DFT results

[DFT-r2SCAN] Sc4Rh2PdZn in R-3m: electronic density of states at the Fermi level N(E_F) = 0.55 per eV per atom